1. Si-terminated hexagonal MoSi2(10-11) with subsurface interstitial N, N coverage 9.8 atoms/nm² (7 per cell), most weakly bound atom at its most stable subsurface site within 2.15 Å of the surface, the rest staying adsorbed: RPBE on rescaled rev-vdW-DF2 geometries (remark: the same calculation in rev-vdW-DF2 missed its lab check on pure metals; the layer reconstructs the surface, and other reconstructions may be lower; a whole plane shifted sideways, so it may depend on the slab's size) energy relative to N on the surface -0.02 eV
2. interstitial N in the subsurface of Si-terminated tetragonal WSi2(112), N coverage 9.7 atoms/nm² (8 per cell), most weakly bound atom at its most stable subsurface site within 2.15 Å of the surface, the rest staying adsorbed: BEEF-vdW on rescaled rev-vdW-DF2 geometries (remark: the same calculation in rev-vdW-DF2 missed its lab check on pure metals; the layer reconstructs the surface, and other reconstructions may be lower; reference state: metastable, as a structure with one of the layer's atoms under the surface lies lower) energy relative to N on the surface 0.41 eV
3. subsurface N interstitial at the Ir(211) stepped surface, N coverage 9.6 atoms/nm² (7 per cell), most weakly bound atom at its most stable subsurface site within 2.15 Å of the surface, the rest staying adsorbed: rev-vdW-DF2 (remark: this method missed its lab check on pure metals; reference state: metastable, as a structure with two adatoms bonded lies lower) energy relative to N on the surface 1.13 eV
4. N at a subsurface interstitial site of Al-terminated Al3Ti(110), N coverage 10.0 atoms/nm² (7 per cell), most weakly bound atom at its most stable subsurface site within 2.15 Å of the surface, the rest staying adsorbed: RPBE on rescaled rev-vdW-DF2 geometries (remark: the same calculation in rev-vdW-DF2 missed its lab check on pure metals; the layer reconstructs the surface, and other reconstructions may be lower; a whole plane shifted sideways, so it may depend on the slab's size; metastable, as a structure with a displaced host atom lies lower; reference state: metastable, as a structure with a displaced host atom lies over 1 eV lower) energy relative to N on the surface -0.77 eV